DFT results

Formula & Space group & Method & Lowest optical phonon frequency at Γ (imaginary shown as negative) [cm^-1] \\
\hline
NO$_{2}$SbSr & Ima2 & HSE & -44.03 \\